Simulation summary

We ran r2SCAN meta-GGA on an O vacancy near the interface of monoclinic ZrO2(001) on amorphous SiO2 (0.8 Å into the monoclinic ZrO2 from interface 2, at a site bonded to 2 Zr) (remark: one site in one model; the same calculation in HSE06 missed its lab check) and found that its defect level (+2/+1) measured from the valence band edge of monoclinic ZrO2 is 2.98 eV and its defect level (+1/0) measured from the valence band edge of monoclinic ZrO2 is 3.67 eV.